Simulation summary

amorphous Al2O3 surface with F at an areal density of 7.2 atoms/nm², surface Al atom (bonded to F and 3 O; 1.5 Å below the adsorbate-free surface's top heavy atom) beside reacted SiHCl3 (split into Cl2HSi (on O) and Cl (on Al)), θ = 0.90 nm⁻² by r2SCAN on r2SCAN+rVV10 geometries (remark: one small patch, and a learned potential made the glass; the surface is metastable, as it has a lower form; other products may be lower) => initial-state Bader charge of Al (no core hole) 2.50 e, final-state partial charge on Al from Bader analysis, including the charge of the core hole 2.98 e